DFT results

A Ga atom (bonded to 4 O at 1.82 to 1.90 Å) in InGaZnO4 in a low-density amorphous state at 5.24 g/cm³ (defect-free, quenched sample 4) was studied in HSE06 on r²SCAN geometries (remark: such values missed their lab check; a learned potential made the glass; the sign means little, as η is near 1), where its C_Q (e²qQ/h) of ⁷¹Ga equals -9.6 MHz.